| Formula | Space group | Case | expt. | Theory | Remark | ε(0) |
|---|---|---|---|---|---|---|
| calcium carbide (CaC2) | #139 | - | - | PBEsol | - | 10.0 |
| GaAlPAs | #25 | +0.75% equibiaxial strain in (100) | - | PBEsol | - | 12.7 |
| sodium bismuth sulfide (NaBiS2) | #160 | - | - | PBEsol | - | 35.1 |
| β-CuCNS | #186 | -2.4% strain applied along the [1-100] axis | - | PBEsol | - | 5.7 |
| cesium uranium oxide (Cs2U2O7) | #12 | - | - | PBEsol | - | 13.9 |
| half-Heusler NbIrGe | F-43m | - | - | PBEsol | doubtful | 30.3 |
| lutetium oxide (Lu2O3) | #167 | - | Lu2O3 (Ia-3): static permittivity 12.9 (polycrystal, 298 K) | PBEsol | - | 15.0 |
| barium yttrium niobium oxide (Ba2YNbO6) | #225 | -0.5% strain applied along the [111] axis | unstrained Ba2YNbO6 (Fm-3m): static permittivity 33 (at 1 MHz) | PBEsol | - | 79.8 |
| NaMgAsO4 | #82 | - | - | PBEsol | - | 5.1 |
| Sc3In2N5 | Immm | +3% biaxial strain in the (100) plane, other dimensions held | - | r2SCAN | doubtful | 69.1 |
| lithium uranium oxide (Li6UO6) | #166 | +3% equibiaxial strain in (0001) | - | r2SCAN+D4 | - | 7.0 |
| rubidium tin oxide (Rb2Sn2O3) | #166 | shear strain of +3.6% between the [1-100] and [0001] directions | - | PBEsol | doubtful | 10.8 |
| LiAlS2 | R3m | - | - | PBEsol | - | 10.5 |
| CdBe2S2Se | #160 | - | - | PBEsol | doubtful | 9.4 |
| rubidium ytterbium selenide (RbYbSe2) | #194 | - | - | PBEsol | - | 12.3 |
| rubidium lithium zirconium fluoride (RbLiZrF6) | #149 | - | - | PBEsol | - | 6.0 |
| rubidium potassium copper arsenide (RbK2Cu3As2) | #166 | - | - | PBEsol | doubtful | 12.2 |
| AlPO2Se2 | #1 | - | - | PBEsol | - | 6.9 |
| strontium copper oxide (SrCu2O2) | #141 | - | - | PBEsol | - | 14.5 |
| potassium iridium sulfide (KIrS2) | #166 | - | - | PBEsol | - | 11.1 |
| MgCdZn2O4 | Pm | +2% biaxial strain in the (010) plane | - | PBEsol | doubtful: the k-mesh, or the interpolation on it, may be too coarse | 10.4 |
| C4H7I2NTe2 | #9 | - | - | r2SCAN | - | 7.4 |
| scandium aluminum nitride (ScAlN2) | #12 | - | - | PBEsol | - | 41.1 |
| TiSSe | #24 | +1% strain applied along the [010] axis | - | PBEsol | - | 12.3 |